1. InSbS4 (#10), two-dimensional crystal, layer count 1: DFT (LDA) ionization potential (IP) 6.5 eV